Calculated properties

tellurium (Te) [R3̄m] was studied in r2SCAN+rVV10, where its layer ionisation energy equals 5.24 eV, its layer electron affinity equals 4.39 eV, its layer thickness between outermost nuclei equals 3.62 Å, its layer strain when freed equals 0.0 %, its layer spacing in the crystal equals 6.74 Å and its shortest contact between layers equals 3.92 Å.
Within r2SCAN+rVV10, Mn2 Pt1 Se6 [C2/m] is found to have a layer ionisation energy of 5.48 eV, a layer electron affinity of 4.95 eV, a layer thickness between outermost nuclei of 2.78 Å, a layer strain when freed of -0.2 %, a layer spacing in the crystal of 5.93 Å and a shortest contact between layers of 3.75 Å.
Al1 Ge1 Te3 [P3̄1m] was studied in r2SCAN+rVV10, where its layer ionisation energy equals 5.55 eV, its layer electron affinity equals 3.94 eV, its layer thickness between outermost nuclei equals 3.53 Å, its layer strain when freed equals 0.0 %, its layer spacing in the crystal equals 7.17 Å and its shortest contact between layers equals 4.10 Å.
Ir1 S4 Sb1 [C2/m] was studied in r2SCAN+rVV10, where its layer ionisation energy equals 6.23 eV, its layer electron affinity equals 4.66 eV, its layer thickness between outermost nuclei equals 2.79 Å, its layer strain when freed equals -0.3 %, its layer spacing in the crystal equals 5.60 Å and its shortest contact between layers equals 3.47 Å.
O5 Pb3 Se1 [Cmc2₁] was studied in r2SCAN+rVV10, where its layer ionisation energy equals 5.74 eV, its layer electron affinity equals 2.18 eV, its layer thickness between outermost nuclei equals 5.18 Å, its layer spacing in the crystal equals 5.32 Å and its shortest contact between layers equals 2.84 Å.
HfZrSe4 [C2/m] was studied in r2SCAN+rVV10, where its layer ionisation energy equals 5.94 eV, its layer electron affinity equals 5.10 eV, its layer thickness between outermost nuclei equals 3.13 Å, its layer strain when freed equals 0.0 %, its layer spacing in the crystal equals 6.35 Å and its shortest contact between layers equals 3.89 Å.
Within r2SCAN+rVV10, PtSnSe4 [P2/m] is found to have a layer ionisation energy of 5.76 eV, a layer electron affinity of 4.73 eV, a layer thickness between outermost nuclei of 3.01 Å, a layer spacing in the crystal of 5.78 Å and a shortest contact between layers of 3.54 Å.
Within r2SCAN+rVV10, Cl8 Ge2 Mg1 Sn1 [P1̄] is found to have a layer ionisation energy of 6.34 eV, a layer electron affinity of 3.06 eV, a layer thickness between outermost nuclei of 5.61 Å, a layer spacing in the crystal of 6.64 Å and a shortest contact between layers of 2.92 Å.
Within r2SCAN+rVV10, AlTe2 [C2/m] is found to have a layer ionisation energy of 4.86 eV, a layer electron affinity of 3.87 eV, a layer thickness between outermost nuclei of 3.67 Å, a layer spacing in the crystal of 6.35 Å and a shortest contact between layers of 3.67 Å.
Ga1 In1 S5 Sn2 [Cmc2₁] was studied in r2SCAN+rVV10, where its layer ionisation energy equals 6.05 eV, its layer electron affinity equals 4.14 eV, its layer thickness between outermost nuclei equals 12.06 Å, its layer spacing in the crystal equals 8.64 Å and its shortest contact between layers equals 3.17 Å.
As1 Ca1 I1 Mg1 [R3̄m] was studied in r2SCAN+rVV10, where its layer ionisation energy equals 6.04 eV, its layer electron affinity equals 3.79 eV, its layer thickness between outermost nuclei equals 10.72 Å, its layer strain when freed equals 0.0 %, its layer spacing in the crystal equals 14.20 Å and its shortest contact between layers equals 4.29 Å.
Within r2SCAN+rVV10, Pd2 Pt1 Se6 [C2/m] is found to have a layer ionisation energy of 5.78 eV, a layer electron affinity of 4.80 eV, a layer thickness between outermost nuclei of 2.67 Å, a layer strain when freed of -0.3 %, a layer spacing in the crystal of 5.70 Å and a shortest contact between layers of 3.71 Å.
HfS2 [R-3m] was studied in r2SCAN+rVV10, where its layer ionisation energy equals 6.71 eV, its layer electron affinity equals 5.08 eV, its layer thickness between outermost nuclei equals 2.87 Å, its layer strain when freed equals 0.0 %, its layer spacing in the crystal equals 6.01 Å and its shortest contact between layers equals 3.77 Å.
Br4 Na1 U1 [C2/m] was studied in r2SCAN+rVV10, where its layer ionisation energy equals 4.76 eV, its layer electron affinity equals 3.66 eV, its layer net moment equals 3 μB per formula unit, its layer thickness between outermost nuclei equals 3.29 Å, its layer spacing in the crystal equals 6.22 Å and its shortest contact between layers equals 3.87 Å.